Within r2SCAN ΔSCF on r2SCAN+rVV10 geometries, a surface Hf atom (bonded to 5 O, and to O of the adsorbate; 0.9 Å below the adsorbate-free surface's top heavy atom) beside intact adsorbed EtOH on bare monoclinic HfO2(001) (coverage 0.95 per nm²) (remark: its lab check passed, but had no case like this; the surface is metastable, as it has a lower form; at best metastable, as a reacted form is lower; less sure for a transition metal in a compound) is found to have a core-level Hf 4f7/2 binding-energy shift (relative to the substrate's own line) of 0.11 eV, an initial-state part of the Hf 4f7/2 shift (relative to the substrate's own line) of -0.06 eV and a final-state (screening) part of the Hf 4f7/2 shift (relative to the substrate's own line) of 0.17 eV.